Calculated properties

rev-vdW-DF2 run on Q³ α-cristobalite SiO₂(101) surface (4.9 SiOH nm⁻²), band of the symmetric C-H stretch of CH3 bonded to N (2 modes per cell) at the reacting site after the step O-HfCl3* + Me2NNH2 → O-HfCl2(NHNMe2)* + HCl (earlier: HfCl4 binds at O-H and loses Cl as HCl), cell area 1.6 nm² (remark: such values missed their lab check in r2SCAN+rVV10; the product may have lower forms) finished: mean harmonic wavenumber weighted by IR intensity = 2913 cm-1